DFT results

Formula, Symmetry, System, Functional, Remark, Result
an isolated pair of neutral Pd and La atoms, -, lowest electronic state found, scalar-relativistic r2SCAN, -, energy of the highest occupied orbital at an internuclear distance of 0.8 Å -3.02 eV; energy of the highest occupied orbital at an internuclear distance of 0.9 Å -2.13 eV; energy of the highest occupied orbital at an internuclear distance of 1 Å -1.92 eV; energy of the highest occupied orbital at an internuclear distance of 1.1 Å -2.27 eV; energy of the highest occupied orbital at an internuclear distance of 1.2 Å -2.50 eV; energy of the highest occupied orbital at an internuclear distance of 1.3 Å -2.62 eV
neutral hydrolysis of the Si–C bond of the SiC or SiCO model cluster Si(OH)3-CH2SiH3 in water, -, "associative mechanism, in pure water, 3 extra water molecules treated explicitly", PBE0-D3(BJ)/SMD//B3LYP-D4, this method missed its lab check, "Gibbs free energy of the reactant complex relative to the separated reactants at 25 °C 8.1 kJ/mol; relative Gibbs energy of the intermediate adduct (25 °C, separated reactants taken as zero) 105.2 kJ/mol; ΔG(TS2) vs. separated reactants (Si–C scission, 2 H transfers, 25 °C) 175.5 kJ/mol; relative Gibbs energy of the post-reaction complex (25 °C, separated reactants as zero) -65.1 kJ/mol"
"2×1-reconstructed Ge(001), otherwise H-terminated", -, "reaction SnH4(g) → SnH3* + H* (dissociative adsorption) at the two atoms of one dimer (bare Ge and bare Ge), 2.56 nm² supercell", r2SCAN+rVV10, not checked against measurements, "E_ads of the unreacted molecule (negative = bound) -0.56 eV; overall reaction energy, from the separated reactants to the product -2.06 eV"
HfO2/SiO2 on Si(001) (model 2), -, O atom (bonded to 1 Si at 1.60 Å and 1 Hf at 1.94 Å with an angle of 104°; 0.5 Å into the amorphous SiO2 from the SiO2/HfO2 interface nearest the channel's upper face) in a stack, HSE06 ΔSCF, atoms' shifts narrowly missed their lab check; one small model of the interface, O 1s core-level shift (CLS) from the average BE inside the amorphous SiO2 covering the channel's upper face -1.24 eV
zinc-blende SiGe, F-43m, "Hg on Si's site, an ordered alloy, net spin 1 μB at charge -1 and 0 μB at charge -2", HISS, "from an extrapolated curve; such barriers missed their lab check, and real ones can be far lower", classical barrier for hole capture at charge state -2 (configuration-coordinate diagram) 0.99 eV
neutral Ga atom interacting with a neutral Ba atom in vacuum, -, lowest of the calculated electronic states, scalar-relativistic r2SCAN, -, splitting between the two lowest-energy electron configurations found (R = 0.3 Å) 0.40 eV; splitting between the two lowest-energy electron configurations found (R = 0.4 Å) 0.03 eV; splitting between the two lowest-energy electron configurations found (R = 0.45 Å) 0.97 eV; splitting between the two lowest-energy electron configurations found (R = 0.5 Å) 0.81 eV; splitting between the two lowest-energy electron configurations found (R = 0.6 Å) 0.40 eV; splitting between the two lowest-energy electron configurations found (R = 0.7 Å) 0.08 eV
monoclinic HfO2, P21/c, "F on O's site next to F on O's site, charge -1, spin 1/2, on the O site with 3 Hf at a mean 2.08 Å and the O site with 3 Hf at a mean 2.08 Å, about C1 symmetry, nucleus: F with 2 Hf at 2.16 to 2.17 Å, 1 F at 2.28 Å and 2 O at 2.44 to 2.47 Å, part of the defect, 2.96 Å from the atom with the most spin", r2SCAN on HSE06 geometries, in a test radical the isotropic part was over 25% off the all-electron value, ¹⁹F isotropic hyperfine interaction A_iso 26.8 MHz; ¹⁹F axial hyperfine parameter (A∥ − a_iso)/2 6.66 MHz
densified amorphous SiO2 network, -, "one Xe atom, at the migration bottleneck of one glass model, inside a ring with 7 Si and 7 O members, centred 1.89 Å from the nearest atom before gas insertion, tightest contact 2.73 Å from guest Xe to host O", r2SCAN+rVV10, not checked against measurements; the glass is a bond-switching model, "bottleneck energy of the easiest permeation path through the glass, relative to the permeant in vacuum 4.57 eV; migration energy E_m (deepest site to the peak of the lowest-barrier path across the glass) 3.88 eV; ZPE correction to the permeation barrier 0.02 eV"
P substituting for Sc at the Σ5 (310)[001] symmetric tilt grain boundary in L12 Al3Sc, -, 1.89 solute atoms per nm², LAK + Landauer transport, the same calculation in r2SCAN missed its lab check on pure metals' clean boundaries; may not be converged, solute-induced increase in specific grain boundary resistance 0.46 fΩ m²; ASR (area-specific resistance) 2.27 fΩ m²; mean electron reflection probability 56.7 %; Landauer–Büttiker conductance per unit area 0.2500 ×10¹⁵ S/m²
TiCl4 adsorption complex on clean Mo(110), -, "coverage 0.89 per nm², reacted: split into TiCl2 (on Mo) and 2 × Cl (on Mo), 2 Ti-Cl bonds opened", r2SCAN+rVV10, this method missed its lab check; other products may be lower, reactive adsorption energy from the gas (negative if exothermic) -4.16 eV
polar orthorhombic (Pca21) HfO2 with Er on 6.25% of the cation sites and compensating vacancies on 1.56% of the O sites, -, "(111) film at +2% biaxial strain, one quasi-random Hf30Er2O63 cell, single domain, axis 1 the long one and 3 along the polarization as counted from fluorite", r2SCAN, not checked against measurements, elastic modulus C11 260 GPa; elastic modulus C22 371 GPa; elastic modulus C33 373 GPa; elastic modulus C23 108 GPa; elastic modulus C13 63 GPa; elastic modulus C12 91 GPa
W, Im-3m, Ir on W's site at the coherent twin boundary on (112), PBEsol on r2SCAN geometries, not checked against measurements, "segregation energy at the site closest to the fault plane (negative = bound) -0.643 eV; ΔE_seg (most favorable site near the fault, negative = segregation favored) -0.766 eV"
loss of one H from BHOC(CH3)(CHC(CH3)(O))* to form BOC(CH3)(CHC(CH3)(O))* and H* on copper (111), -, -, rev-vdW-DF2, -, TS B···H distance (bond cleavage) 1.82 angstrom; magnitude of the TS imaginary frequency with the slab atoms held fixed 599 cm⁻¹; net adsorbate charge at the transition state from Bader analysis -0.24 e; zero-point energy correction to the forward activation energy -0.09 eV
loss of S⁻ from H2CS on gas-phase electron attachment to leave neutral CH2, -, -, B2GP-PLYP-D3(BJ)//ωB97X-D3(BJ), not checked against measurements, thermochemical reaction threshold ΔE(0 K) 3.46 eV
the gas-phase reaction CH3NCHC(CH2)OH → CH2CCHNCH2 + H2O, -, -, transition-state theory on ωB97M(2)//PBE0-D3(BJ) with Lindemann falloff, the same calculation in ωB97M-V missed its lab check on main-group rates, lg(k/s⁻¹) at 300 °C in 100 Pa of N2 -19.1
"HfBr/HfSi(210) adsorption system (Si-terminated surface, crystal axes chosen so that b < c < a)", -, -, optB88-vdW//rev-vdW-DF2, the same calculation in rev-vdW-DF2 missed its lab check, "energy of formation from Hf(s), HBr(g) and H2(g) -1.38 eV"